Calculations on a (111) superlattice of perovskite BaTiO3 and BaZrO3 (1 and 1 cation planes in turn, stress-free, space group Fm-3m, pseudocubic axes a ≤ b ≤ c) with PBEsol on r²SCAN+rVV10 geometries (remark: not checked against measurements) yield an average Born effective charge of Ti along the a axis of 6.62 e, an average Born effective charge of Ti along the b axis of 6.62 e, a mean Ti Born charge Z* parallel to the c axis of 6.62 e, an average Born effective charge of O along the a axis of -3.14 e, an average Born effective charge of O along the b axis of -3.14 e and a mean O Born charge Z* parallel to the c axis of -3.14 e.
With PBEsol on r²SCAN+rVV10 geometries, we obtain for rutile-structured TiO2 with Ga-for-Ti and Cl-for-O substitutions (1 and 1, respectively, per 16-f.u. supercell) (lowest-energy configuration found, relaxed to zero stress, space group Cm, parent rutile axes with a ≤ b) (remark: not checked against measurements; the rutile cell can't hold a distortion that may lower it) an average Born effective charge of Ti along the a axis of 5.71 e, an average Born effective charge of Ti along the b axis of 5.71 e, a mean Ti Born charge Z* parallel to the c axis of 7.22 e, an average Born effective charge of Ga along the a axis of 4.02 e, an average Born effective charge of Ga along the b axis of 4.02 e and a mean Ga Born charge Z* parallel to the c axis of 4.13 e.
With PBEsol on r²SCAN+rVV10 geometries, we obtain for (Zn, Ta) co-doped rutile TiO2 with 1 Zn and 2 Ta on Ti sites in 16 formula units (lowest-energy configuration found, relaxed to zero stress, space group Cm, parent rutile axes with a ≤ b) (remark: not checked against measurements; the rutile cell can't hold a distortion that may lower it) an average Born effective charge of Ti along the a axis of 6.06 e, an average Born effective charge of Ti along the b axis of 6.06 e, a mean Ti Born charge Z* parallel to the c axis of 7.42 e, an average Born effective charge of Ta along the a axis of 7.63 e, an average Born effective charge of Ta along the b axis of 7.63 e and a mean Ta Born charge Z* parallel to the c axis of 8.28 e.
Calculations on a perovskite cell of 8 BaTiO3 units with co-substitution of 4 Ba by La and 4 Ti by Al (stress-free SQS, single configuration, sp. gr. Cc, pseudocubic c ≥ b ≥ a) with PBEsol on r²SCAN+rVV10 geometries (remark: not checked against measurements) yield an average Born effective charge of Ti along the a axis of 6.19 e, an average Born effective charge of Ti along the b axis of 6.19 e, a mean Ti Born charge Z* parallel to the c axis of 6.21 e, an average Born effective charge of Al along the a axis of 3.46 e, an average Born effective charge of Al along the b axis of 3.46 e and a mean Al Born charge Z* parallel to the c axis of 3.43 e.